r2SCAN gives LiCu<sub>2</sub>P<sub>2</sub> (lithium copper phosphide) (space group I4/mmm) a room-temperature resistivity of 10.0 μΩ-cm.
PBEsol + SOC gives ScTe (scandium telluride) (space group P6<sub>3</sub>/mmc) a room-temperature resistivity of 69.0 μΩ-cm.
PBEsol + SOC predicts that LaOs2Si2 (space group I4/mmm) has a room-temperature resistivity of 21.0 μΩ-cm.
PBEsol + SOC gives Ir<sub>2</sub>HfAl intermetallic (space group I4/mmm) a room-temperature resistivity of 12.0 μΩ-cm.
PBEsol gives CrRh<sub>2</sub>Se<sub>4</sub> (chromium rhodium selenide) (space group C2/m) a room-temperature resistivity of 160.0 μΩ-cm. Experiment gives CrRh2Se4 (C2/m) a resistivity of 1000 μΩ cm (Cr3S4 type, 298 K).
r2SCAN predicts that Hf<sub>5</sub>MnZn<sub>4</sub> intermetallic (space group P4/mmm) has a room-temperature resistivity of 32.0 μΩ-cm.
r2SCAN gives VRh3 (space group Pm-3m) a room-temperature resistivity of 10.0 μΩ-cm.
r2SCAN predicts that Y<sub>4</sub>TeS<sub>3</sub> (space group P6<sub>3</sub>/mmc) has a room-temperature resistivity of 62.0 μΩ-cm.
PBEsol + SOC predicts that Hf<sub>6</sub>Al<sub>2</sub>N (hafnium aluminum nitride) (space group Fm-3m) has a room-temperature resistivity of 210.0 μΩ-cm.